Computed values

Task: estimate the DFT-r2SCAN result for an O atom (bonded to 2 Ga and 1 Zn; 2.50 Å from the defect) at interstitial H (charge -1; as H on metal; nearest metals Ga at 1.6 Å, Zn at 1.8 Å, Ga at 2.8 Å, Ga at 2.9 Å and In at 3.1 Å) in amorphous InGaZnO_x (In/Ga/Zn molar ratio 1/4/1) (remark: not checked against measurements; a learned potential made the glass; usually not the lowest form at this charge; includes a lasting rearrangement of the glass; without the cell's charged background, about 0.2 eV higher per unit of positive charge; with the core hole its sign may differ).
Answer: initial-state contribution to the O 1s binding energy shift from the average over O atoms in the defect-free film -0.37 eV and initial-state chemical shift of the O 1s XPS binding energy from the same atom's defect-free value -0.21 eV

Task: estimate the HSE06 on r2SCAN geometries result for an H atom (of a hydroxyl; nearest O at 0.977 and 1.90 Å; its O has Zn at 2.01 Å (which has 4 O), Zn at 2.01 Å (4 O), Zn at 2.04 Å (4 O)) at interstitial H (charge +1; as a hydroxyl; nearest metals Zn at 2.4 Å, Zn at 2.5 Å, Zn at 2.6 Å, Zn at 2.6 Å and Ga at 2.8 Å) in amorphous gallium-zinc oxide (1:5 Ga:Zn) (remark: such values missed their lab check, which had only other elements; a learned potential made the glass).
Answer: electric quadrupole coupling constant C_Q of the ²H nucleus 0.256 MHz and EFG tensor asymmetry 0.02

Task: estimate the PBEsol ΔSCF on r2SCAN+rVV10 geometries result for a surface Pt atom (bonded to 9 Pt, and to C of the adsorbate; 0.2 Å above the adsorbate-free surface's top heavy atom; one of 2 alike) beside intact adsorbed C2H4 on clean Pt(111) (coverage 0.94 × 10¹⁴ cm⁻²).
Answer: Pt 4f7/2 BE (vs. EF, one-point calibration to experiment) 71.32 eV and Pt 4f7/2 binding energy shift relative to the substrate peak 0.26 eV

Task: estimate the PBEsol on HSE06 geometries result for an Y-for-Zr substitution adjacent to a Ta-for-Zr substitution in monoclinic O₂Zr [P2₁/c] (charge -1, spin 1/2, about C1 symmetry, nucleus: Ta with 7 O at 2.01 to 2.24 Å, part of the defect and with the most spin).
Answer: spin density integrated over the atom's Voronoi cell 0.469 electrons